DFT results

## Na2La2Zr3O10 (I4/mmm, No. 139)
SevenNet-l3i5+D3(BJ) (machine-learned potential) results
minimum optical phonon frequency ω_min at the Γ point (imaginary modes negative): -135.0 1/cm

## Hf2ZrO6 (P-3m1, No. 164)
GW (G0W0 from PBE) results
calculated band gap: 5.12 eV

## MnFePtNi9 (P4mm)
SevenNet-0 (machine-learned potential) results
C44: 88.19 GPa
ν_VRH: 0.364
polycrystalline longitudinal sound velocity: 5.251 km/s
shear sound speed (polycrystalline): 2.429 km/s
Debye temperature from elastic constants: 361.8 K

## ordered In0.5Ga0.5P (P-4m2, No. 115)
revPBE+D3(BJ) results
hole eff. mass (directional harmonic avg.): 0.165 m_0